Simulation summary

A15 Nb₃Pt, Ru(Pt), 25% Ru-doped / DFT (PBEsol) / N(E) within ~0.4 eV of E_F 0.946 states/eV per atom
Ni2GaS3 (space group Cc) / r²SCAN+rVV10 / N(E) within ~0.4 eV of E_F 0.758 states/eV per atom
Yb₅Cu₂Cd (space group Fmmm), Lu(Yb) (3-fold site), 1/20 substitution / HSE06 hybrid DFT / N(E) within ~0.4 eV of E_F 0.511 states/eV per atom
HfCoNi₄ (space group F-43m), v(Ni)×, 24-atom simulation cell / DFT (PBEsol) / N(E) within ~0.4 eV of E_F 1.307 states/eV per atom / spin polarisation near the Fermi level -50.60 % / cell spin magnetic moment 9.094 Bohr magnetons / highest spin moment of any atom 1.556 Bohr magnetons
HgCrF₆ (space group R-3), v(Cr)×, 32-atom simulation cell / DFT (PBEsol) / N(E) within ~0.4 eV of E_F 0.579 states/eV per atom / spin polarisation near the Fermi level 64.06 % / cell spin magnetic moment 2 Bohr magnetons / highest spin moment of any atom 0.759 Bohr magnetons
Ta₂W₃S₅Se₅ (space group Cm), v(S)× (site 2 of 5), 30-atom simulation cell / rVV10 / N(E) within ~0.4 eV of E_F 0.359 states/eV per atom
Ti₂Sn (space group Pnma) / TASK / N(E) within ~0.4 eV of E_F 0.854 states/eV per atom
Fe₂Co₃Cu₃ (space group P-4m2) / DFT (PBEsol) / N(E) within ~0.4 eV of E_F 0.790 states/eV per atom / spin polarisation near the Fermi level -54.47 % / highest spin moment of any atom 2.644 Bohr magnetons
Pd₁₅AuSn₄ (space group P4/mmm), Pd(Sn)× (site 2 of 2), 40-atom simulation cell / DFT (PBEsol) / N(E) within ~0.4 eV of E_F 0.810 states/eV per atom
TiAl₂ (space group I4₁/amd), Nb(Al) (next to 8 Al and 4 Ti), 1/16 substitution / HSE06 hybrid DFT / N(E) within ~0.4 eV of E_F 0.361 states/eV per atom
Mn2TiSe4 (space group P1) / r²SCAN+rVV10 / N(E) within ~0.4 eV of E_F 0.355 states/eV per atom / spin polarisation near the Fermi level 70.81 % / highest spin moment of any atom 4.429 Bohr magnetons
211 MAX phase Nb₂AlC, Lu(Nb), 1/16 substitution / r²SCAN+D3(BJ)+SOC / N(E) within ~0.4 eV of E_F 0.338 states/eV per atom